Calculated properties

At the PBE level, Ga₄AlP₅ (space group #160) shows a V/N of 20.9 Å3/atom.
According to PBEsol, V4TaC5 (space group I4/mmm) has a V/N of 9.3 Å3/atom.